First-principles data

| formula | case | theory | remark | surface-normal component of the infrared intensity per cell [km/mol] |
|---|---|---|---|---|
| OH-terminated α-cristobalite SiO2(101) with 4.9 single Si-OH groups per nm² | band of the antisymmetric deformation of CH3 bonded to N (the lower in wavenumber of 2 such; one mode per cell) at the reacting site before the step O-Hf(NEtMe)(OH)2* + H2O → O-Hf(OH)3* + HNEtMe (earlier: Hf(NEtMe)4 binds at O-H and loses NEtMe as HNEtMe, then H2O replaces the grafted group's NEtMe with OH, releasing HNEtMe (twice)), 1.6 nm² cell | DFT-PBEsol | not checked against measurements | 1.8 |
| otherwise H-passivated Si(001)-(2×1) surface | band of the Ge-B stretch of BH2 bonded to Ge and Si (mixed with the Si-B stretch of BH2 bonded to Ge and Si; one mode per cell) at the reacting site after the step B2H6(g) → BH3* + BH3(g) (at the two atoms of one dimer (bare Si and bare Ge)), 2.4 nm² cell | DFT-PBEsol | not checked against measurements; the product may have lower forms | 1.1 |
| β-Si3N4(0001) (NH2: 6.0 nm⁻², NH: 6.0 nm⁻²) | band of the twist of NH2 bonded to Hf and Si (mixed with the rock of NH2 bonded to Hf and Si; the lower in wavenumber of 2 such; one mode per cell) at the reacting site before the step N-H* + N-Hf(NH2)3* → (N)2Hf(NH2)2* + NH3 (earlier: HfCl4 binds at N-H and loses Cl as HCl, then NH3 replaces the grafted group's Cl with NH2, releasing HCl (three times)), 1.5 nm² cell | rev-vdW-DF2 | not checked against measurements | 4.5 |
| clean Ru(0001) surface | band of the in-plane vibration of H bonded to three Ru (the 2nd highest in wavenumber of 3 such; one mode per cell) at the reacting site after the step SiH2Cl* → SiH2* + Cl* (earlier: SiH2Cl2 dissociates at its bond to Cl), 1.0 nm² cell | r2SCAN+rVV10 | not checked against measurements; two H had left the Si atom beforehand, which the equation doesn't show; the product may have lower forms | 0.1 |